Calculated properties

AgCu6 (space group I4/mmm, #139), Li_Ag, 1/5 substitution by PBEsol => substitution energy E_sub -0.83 eV
Ti4MnCu (space group P4/mmm, #123), Hf_Ti (13-fold site), 1/16 substitution by PBEsol => substitution energy E_sub 0.38 eV
hexagonal LiO (space group P63/mmc), Ag substituting for Li (site 2 of 2), 1 in 16 by vdW-DF3-opt2 => substitution energy E_sub 5.94 eV
B20 PdAl, Ru_Pd, 1/16 substitution by PBEsol => substitution energy E_sub 1.08 eV
Ge7C5 (space group Cm), Al substituting for Ge (site 5 of 7), 1 in 21 by r2SCAN => substitution energy E_sub -0.93 eV
chalcopyrite CuGaTe2, Bi_Ga, 1/8 substitution by HSE06 => substitution energy E_sub 1.67 eV
Ca5VO6 (space group C2/m, #12), N_O (site 1 of 2), 1/24 substitution by PBEsol (remark: not the ground state) => substitution energy E_sub 3.36 eV
2H-ZnS, Re_Zn, 1/24 substitution by r²SCAN+D3(BJ) (remark: doubtful: the run may have ended in a false, metastable or unconverged electronic or spin state) => substitution energy E_sub 5.04 eV
La2Au7Al3 (space group P2/m, #10), Pb_Al (next to 2 Al and 6 Au), 1/6 substitution by HSE06 => substitution energy E_sub 0.89 eV
TaFe2Sn (space group Fm-3m, #225), Sb_Sn, 1/8 substitution by PBEsol (remark: not the ground state) => substitution energy E_sub 0.26 eV
SrAuP (space group P213, #198), Y_Sr, 1/8 substitution by r²SCAN+rVV10 (remark: doubtful: it includes the strain energy of another functional's geometry) => substitution energy E_sub 0.41 eV
AsO2, P_O (site 1 of 3) in a sheet, 1/16 substitution by MACE-MPA-0 (machine-learned potential) => substitution energy E_sub 3.61 eV
Ta3WIr4 (space group Pmmm, #47), Pt_Ir (next to 4 Ir, 6 Ta and 2 W), 1/16 substitution by HSE06 => substitution energy E_sub -0.18 eV
Mg2CrMn3S8 (space group R-3m, #166), P_S (next to 1 Mg and 3 Mn), 1/16 substitution by r2SCAN => substitution energy E_sub 1.43 eV
AgCu2 (space group Fd-3m, #227), In_Ag, 1/8 substitution by LDA (remark: doubtful: it includes the strain energy of another functional's geometry) => substitution energy E_sub -0.31 eV
AlB2-type MgB2 (space group P6/mmm), Zr substituting for Mg, 1 in 24 by AM05 (remark: doubtful: it includes the strain energy of another functional's geometry) => substitution energy E_sub -2.50 eV
Pt6AgSn (space group P4/mmm, #123), Mg_Ag, 1/4 substitution by LDA (remark: doubtful: it includes the strain energy of another functional's geometry) => substitution energy E_sub -2.74 eV
WC-type RuB, Ag_Ru, 1/18 substitution by MACE-MPA-0 (machine-learned potential) => substitution energy E_sub 2.66 eV
Y5Si3 (space group P63/mcm, #193), Mn_Si, 1/12 substitution by PBEsol => substitution energy E_sub 3.22 eV
ordered Sn0.2Ge0.6Si0.2 (space group Cm, #8), P_Ge (site 1 of 6), 1/18 substitution by SevenNet-l3i5 (machine-learned potential) => substitution energy E_sub 0.03 eV
vacancy-ordered double perovskite Cs2TeBr6 (space group Fm-3m), O substituting for Br, 1 in 24 by r2SCAN => substitution energy E_sub 0.98 eV
Ti2GaN MAX phase, W_Ti, 1/16 substitution by r2SCAN => substitution energy E_sub 2.41 eV
Y2PtNiC (space group P4/mmm), Mn substituting for Ni, 1 in 6 by PBEsol => substitution energy E_sub 0.40 eV
MgZr4Se8 (space group C2/m, #12), Te_Se (site 1 of 3), 1/16 substitution by PET-OMAD-S (machine-learned potential) => substitution energy E_sub 0.81 eV
Mg6Pd2Zn (space group P-3m1), Sn substituting for Mg (next to 3 Mg, 3 Pd and 1 Zn), 1 in 24 by MACE-MPA-0 (machine-learned potential) => substitution energy E_sub -0.06 eV
ordered Ga0.625Al0.375As (space group P-4m2, #115), Bi_As (next to 1 Al and 3 Ga), 1/32 substitution by mBEEF (remark: doubtful: it includes the strain energy of another functional's geometry) => substitution energy E_sub 1.44 eV
hexagonal WC, Cr_W, 1/18 substitution by HSE06 => substitution energy E_sub 1.96 eV
L12 NbRu3, Li_Ru, 1/24 substitution by MACE-MPA-0 (machine-learned potential) => substitution energy E_sub 0.68 eV
B2 PdIn, Ru_Pd, 1/16 substitution by AM05 (remark: doubtful: it includes the strain energy of another functional's geometry) => substitution energy E_sub 1.26 eV
SnGeSi10 (space group P3m1, #156), Mg_Sn, 1/4 substitution by MACE-MPA-0 (machine-learned potential) => substitution energy E_sub 0.50 eV
Pt3GaO8 (space group R-3m, #166), Hg_Ga, 1/4 substitution by BEEF-vdW (remark: doubtful: it includes the strain energy of another functional's geometry) => substitution energy E_sub 5.34 eV
ordered Si0.5Ge0.5 (space group Pnnm, #58), P_Ge, 1/16 substitution by r2SCAN => substitution energy E_sub 0.57 eV